Task: estimate the GGA-PBEsol result for Hf substituting for W in TaW2Mo2 [R-3m] (1 in 14).
Answer: DOS near E_F (about ±0.4 eV) 0.456 states/eV per atom

Task: estimate the GGA-PBEsol result for monoclinic Zr₄BN₂ [P2₁/m] (remark: doubtful: it relaxed to a cell whose proportions differ from the given one's by over 8%).
Answer: DOS near E_F (about ±0.4 eV) 0.446 states/eV per atom

Task: estimate the HSE06 result for a neutral Sr vacancy (16-fold site) in Sr3Pd8Au [C2/m] (36-atom cell).
Answer: DOS near E_F (about ±0.4 eV) 0.478 states/eV per atom

Q: What does LDA give for titanium replacing cobalt (TiCo) in C15 TaCo₂ (x_Ti = 6.25%)?
A: The DOS near E_F (about ±0.4 eV) is 1.439 states/eV per atom, the degree of spin polarisation around E_F is -5.44 %, the total magnetic moment per cell is 2.621 Bohr magnetons and the highest spin moment of any atom is 0.286 Bohr magnetons.